Simulation summary

formula & symmetry & method & mean Si-site bond distance (CN = 4) [angstrom] \\
\hline
ZrSrSi2O7 & C2 & r²SCAN & 1.634 \\
Ag2PbSiS2Se2 & C2 & GGA-PBEsol & 2.215 \\
CdCu2SiSTe3 & Cm & r²SCAN & 2.452 \\